Simulation summary

compound  case  method  remark  result
low-density amorphous structure of InGaZnO4 at 5.24 grams per cubic centimetre  O atom (of a hydroxyl; neighbours Ga at 1.88 Å (which has 4 O), Zn at 1.93 Å (4 O); H at 1.005 Å; 1.0 Å from the defect) at interstitial H (charge +1; as a hydroxyl; nearest metals Ga at 2.5 Å, Zn at 2.5 Å, Zn at 2.9 Å, In at 3.1 Å and In at 3.4 Å), convolved with a 1 eV broadening function, energies calibrated on the observed peak of ZnO  r2SCAN with half a core hole  such values missed their lab check; a learned potential made the glass  O K-edge absorption threshold (taken at a cross-section of 0.25 Mb) 534.16 eV; center of gravity of the O K-edge absorption from 528 to 548 eV 540.39 eV; O K-edge XAS peak position (1st of 2 peaks) 536.8 eV; E_peak (O K-edge XAS, 2nd of 2 peaks) 541.0 eV
amorphous In2O3  O atom (neighbours In at 2.02 Å (which has 5 O), In at 2.15 Å (6 O), In at 2.17 Å (5 O)), defect-free, quenched sample 2, 1 eV broadening, energy scale calibrated to ZnO's measured peak  r2SCAN with half a core hole  such values missed their lab check; a learned potential made the glass  O K-edge absorption threshold (taken at a cross-section of 0.25 Mb) 531.03 eV; center of gravity of the O K-edge absorption from 528 to 548 eV 538.18 eV; O K-edge XAS peak position (1st of 3 peaks) 533.7 eV; E_peak (O K-edge XAS, 2nd of 3 peaks) 537.1 eV; O K-edge XAS peak energy E_peak (3rd of 3) 539.7 eV
amorphous In-Ga-Zn-O (In:Ga:Zn = 1:1:4)  O atom (of a hydroxyl; neighbours Zn at 2.07 Å (which has 4 O), In at 2.22 Å (5 O); H at 0.998 Å; 1.0 Å from the defect) at interstitial H (charge +1; as a hydroxyl; nearest metals Zn at 2.5 Å, In at 2.6 Å, Ga at 2.7 Å, In at 2.8 Å and Zn at 2.9 Å), convolved with a 1 eV broadening function, energies calibrated on the observed peak of ZnO  r2SCAN with half a core hole  such values missed their lab check; a learned potential made the glass  O K-edge absorption threshold (taken at a cross-section of 0.25 Mb) 532.22 eV; center of gravity of the O K-edge absorption from 528 to 548 eV 539.82 eV; O K-edge XAS peak position (1st of 2 peaks) 534.9 eV; E_peak (O K-edge XAS, 2nd of 2 peaks) 541.1 eV
amorphous In-Ga-Zn-O (In:Ga:Zn = 3:1:2)  O atom (neighbours Zn at 1.89 Å (which has 4 O), Zn at 1.92 Å (4 O), In at 2.04 Å (5 O)), quenched sample no. 1, free of defects, convolved with a 1 eV broadening function, energies calibrated on the observed peak of ZnO  LAK with a full core hole on r2SCAN geometries  such values missed their lab check; a learned potential made the glass  O K-edge absorption threshold (taken at a cross-section of 0.25 Mb) 531.27 eV; center of gravity of the O K-edge absorption from 528 to 548 eV 538.77 eV; O K-edge XAS peak position (1st of 4 peaks) 534.7 eV; E_peak (O K-edge XAS, 2nd of 4 peaks) 537.3 eV; O K-edge XAS peak energy E_peak (3rd of 4) 544.3 eV; O K-edge XAS peak position (4th of 4 peaks) 545.9 eV
amorphous indium-gallium oxide (1:1 In:Ga)  O atom (neighbours Ga at 1.90 Å (which has 4 O), Ga at 1.96 Å (4 O), In at 2.27 Å (5 O), In at 2.32 Å (5 O); 2.5 Å from the defect) at an O vacancy (charge +2; the missing O was bonded to 1 In and 2 Ga; nearest metals In at 2.1 Å, Ga at 2.2 Å, Ga at 2.3 Å, Ga at 2.7 Å and Ga at 3.2 Å), convolved with a 1 eV broadening function, energies calibrated on the observed peak of ZnO  r2SCAN with a full core hole  such values missed their lab check; a learned potential made the glass; includes a lasting rearrangement of the glass  O K-edge absorption threshold (taken at a cross-section of 0.25 Mb) 532.50 eV; center of gravity of the O K-edge absorption from 528 to 548 eV 538.44 eV; O K-edge XAS peak position (1st of 2 peaks) 534.7 eV; E_peak (O K-edge XAS, 2nd of 2 peaks) 538.8 eV
amorphous In-Ga oxide (In:Ga = 3:1)  O atom (of a hydroxyl; neighbours Ga at 1.91 Å (which has 4 O), In at 2.22 Å (6 O), In at 2.27 Å (6 O); H at 0.994 Å; 0.99 Å from the defect) at interstitial H (charge +1; as a hydroxyl; nearest metals Ga at 2.3 Å, In at 2.6 Å, In at 2.8 Å, In at 3.0 Å and In at 3.0 Å), 1 eV broadening, energy scale calibrated to ZnO's measured peak  r2SCAN with a full core hole  such values missed their lab check; a learned potential made the glass  O K-edge absorption threshold (taken at a cross-section of 0.25 Mb) 533.87 eV; center of gravity of the O K-edge absorption from 528 to 548 eV 539.77 eV; O K-edge XAS peak position (1st of 2 peaks) 537.7 eV; E_peak (O K-edge XAS, 2nd of 2 peaks) 539.7 eV
amorphous In-Ga-Zn-O (In:Ga:Zn = 1:1:2)  O atom (neighbours Ga at 1.80 Å (which has 4 O), Zn at 1.91 Å (4 O), Zn at 1.95 Å (4 O)), quenched sample no. 4, free of defects, convolved with a 1 eV broadening function, energies calibrated on the observed peak of ZnO  r2SCAN with a full core hole  such values missed their lab check; a learned potential made the glass  O K-edge absorption threshold (taken at a cross-section of 0.25 Mb) 532.28 eV; center of gravity of the O K-edge absorption from 528 to 548 eV 538.59 eV; O K-edge XAS peak position (1st of 2 peaks) 534.5 eV; E_peak (O K-edge XAS, 2nd of 2 peaks) 536.6 eV
amorphous In-Ga-Zn oxide (In:Ga:Zn = 4:1:1)  O atom (of a hydroxyl; neighbours Zn at 2.05 Å (which has 4 O), In at 2.16 Å (6 O), In at 2.16 Å (6 O); H at 1.015 Å; 1.01 Å from the defect) at interstitial H (charge +1; as a hydroxyl; nearest metals Zn at 2.2 Å, Zn at 2.3 Å, In at 2.7 Å, In at 2.7 Å and In at 2.8 Å), 1 eV broadening, energy scale calibrated to ZnO's measured peak  r2SCAN with half a core hole  such values missed their lab check; a learned potential made the glass; includes a lasting rearrangement of the glass  O K-edge absorption threshold (taken at a cross-section of 0.25 Mb) 533.09 eV; center of gravity of the O K-edge absorption from 528 to 548 eV 540.39 eV; O K-edge XAS peak position (1st of 3 peaks) 534.5 eV; E_peak (O K-edge XAS, 2nd of 3 peaks) 538.2 eV; O K-edge XAS peak energy E_peak (3rd of 3) 541.1 eV
Ga2O3 in the amorphous phase  O atom (of a hydroxyl; neighbours Ga at 1.90 Å (which has 4 O), Ga at 2.15 Å (5 O); H at 0.970 Å; 0.97 Å from the defect) at interstitial H (charge +1; as a hydroxyl; nearest metals Ga at 2.4 Å, Ga at 2.6 Å, Ga at 2.6 Å, Ga at 3.1 Å and Ga at 3.4 Å), convolved with a 1 eV broadening function, energies calibrated on the observed peak of ZnO  r2SCAN with half a core hole  such values missed their lab check; a learned potential made the glass; includes a lasting rearrangement of the glass  O K-edge absorption threshold (taken at a cross-section of 0.25 Mb) 534.66 eV; center of gravity of the O K-edge absorption from 528 to 548 eV 540.31 eV; O K-edge XAS peak position (1st of 2 peaks) 537.0 eV; E_peak (O K-edge XAS, 2nd of 2 peaks) 540.9 eV
amorphous In-Ga-Zn oxide (In:Ga:Zn = 1:3:2)  O atom (neighbours Ga at 1.85 Å (which has 4 O), Ga at 1.89 Å (4 O), Zn at 1.98 Å (4 O)), defect-free, quenched sample 1, 1 eV broadening, energy scale calibrated to ZnO's measured peak  LAK with a full core hole on r2SCAN geometries  such values missed their lab check; a learned potential made the glass  O K-edge absorption threshold (taken at a cross-section of 0.25 Mb) 532.68 eV; center of gravity of the O K-edge absorption from 528 to 548 eV 538.47 eV; O K-edge XAS peak position (1st of 3 peaks) 535.1 eV; E_peak (O K-edge XAS, 2nd of 3 peaks) 539.9 eV; O K-edge XAS peak energy E_peak (3rd of 3) 544.5 eV
amorphous In-Ga-Zn oxide (In:Ga:Zn = 5:1:3)  O atom (of a hydroxyl; neighbours Zn at 2.03 Å (which has 4 O), Zn at 2.08 Å (4 O), In at 2.28 Å (6 O); H at 0.996 Å; 1.0 Å from the defect) at interstitial H (charge +1; as a hydroxyl; nearest metals Zn at 2.3 Å, Zn at 2.6 Å, In at 2.6 Å, In at 2.6 Å and Ga at 2.8 Å), 1 eV broadening, energy scale calibrated to ZnO's measured peak  r2SCAN with half a core hole  such values missed their lab check; a learned potential made the glass  O K-edge absorption threshold (taken at a cross-section of 0.25 Mb) 533.76 eV; center of gravity of the O K-edge absorption from 528 to 548 eV 539.93 eV; photon energy at the only peak of the oxygen K-edge X-ray absorption spectrum 539.7 eV
amorphous In-Ga-Zn-O (In:Ga:Zn = 3:1:1)  O atom (neighbours In at 2.10 Å (which has 5 O), In at 2.16 Å (4 O), In at 2.26 Å (6 O), In at 2.45 Å (6 O); 2.27 Å from the defect) at an O vacancy (charge +2; the missing O was bonded to 3 In; nearest metals In at 2.1 Å, In at 2.2 Å, In at 2.3 Å, In at 3.2 Å and In at 3.3 Å), convolved with a 1 eV broadening function, energies calibrated on the observed peak of ZnO  LAK with a full core hole on r2SCAN geometries  such values missed their lab check; a learned potential made the glass  O K-edge absorption threshold (taken at a cross-section of 0.25 Mb) 530.84 eV; center of gravity of the O K-edge absorption from 528 to 548 eV 538.22 eV; O K-edge XAS peak position (1st of 3 peaks) 532.4 eV; E_peak (O K-edge XAS, 2nd of 3 peaks) 538.6 eV; O K-edge XAS peak energy E_peak (3rd of 3) 541.6 eV
amorphous In-Ga-Zn oxide (In:Ga:Zn = 1:3:6)  O atom (of a hydroxyl; neighbours Zn at 2.04 Å (which has 5 O), Zn at 2.09 Å (4 O), In at 2.15 Å (6 O); H at 1.028 Å; 1.03 Å from the defect) at interstitial H (charge +1; as a hydroxyl; nearest metals Zn at 2.5 Å, Zn at 2.7 Å, In at 2.7 Å, Zn at 2.7 Å and Ga at 2.8 Å), 1 eV broadening, energy scale calibrated to ZnO's measured peak  r2SCAN with a full core hole  such values missed their lab check; a learned potential made the glass; includes a lasting rearrangement of the glass  O K-edge absorption threshold (taken at a cross-section of 0.25 Mb) 533.11 eV; center of gravity of the O K-edge absorption from 528 to 548 eV 539.71 eV; photon energy at the only peak of the oxygen K-edge X-ray absorption spectrum 539.5 eV
amorphous In-Ga-Zn oxide (In:Ga:Zn = 4:2:3)  O atom (neighbours Zn at 1.87 Å (which has 4 O), In at 2.06 Å (5 O), In at 2.08 Å (6 O)), defect-free, quenched sample 2, 1 eV broadening, energy scale calibrated to ZnO's measured peak  r2SCAN with half a core hole  such values missed their lab check; a learned potential made the glass  O K-edge absorption threshold (taken at a cross-section of 0.25 Mb) 531.06 eV; center of gravity of the O K-edge absorption from 528 to 548 eV 538.69 eV; O K-edge XAS peak position (1st of 4 peaks) 533.4 eV; E_peak (O K-edge XAS, 2nd of 4 peaks) 537.0 eV; O K-edge XAS peak energy E_peak (3rd of 4) 538.5 eV; O K-edge XAS peak position (4th of 4 peaks) 544.3 eV
amorphous indium-zinc oxide (1:1 In:Zn)  O atom (neighbours Zn at 1.93 Å (which has 4 O), Zn at 1.96 Å (2 O), Zn at 1.97 Å (5 O), In at 2.12 Å (5 O); 3.06 Å from the defect) at an O vacancy (charge 0; the missing O was bonded to 1 In and 3 Zn; nearest metals Zn at 1.4 Å, Zn at 1.8 Å, Zn at 1.9 Å, In at 2.3 Å and Zn at 3.0 Å), convolved with a 1 eV broadening function, energies calibrated on the observed peak of ZnO  r2SCAN with half a core hole  such values missed their lab check; a learned potential made the glass  O K-edge absorption threshold (taken at a cross-section of 0.25 Mb) 532.02 eV; center of gravity of the O K-edge absorption from 528 to 548 eV 538.97 eV; O K-edge XAS peak position (1st of 2 peaks) 537.5 eV; E_peak (O K-edge XAS, 2nd of 2 peaks) 544.9 eV
amorphous In-Ga-Zn-O (In:Ga:Zn = 1:2:1)  O atom (neighbours In at 2.06 Å (which has 5 O), In at 2.06 Å (5 O), In at 2.11 Å (5 O)), quenched sample no. 1, free of defects, convolved with a 1 eV broadening function, energies calibrated on the observed peak of ZnO  LAK with a full core hole on r2SCAN geometries  such values missed their lab check; a learned potential made the glass  O K-edge absorption threshold (taken at a cross-section of 0.25 Mb) 531.34 eV; center of gravity of the O K-edge absorption from 528 to 548 eV 538.27 eV; O K-edge XAS peak position (1st of 5 peaks) 532.6 eV; E_peak (O K-edge XAS, 2nd of 5 peaks) 534.9 eV; O K-edge XAS peak energy E_peak (3rd of 5) 536.7 eV; O K-edge XAS peak position (4th of 5 peaks) 539.5 eV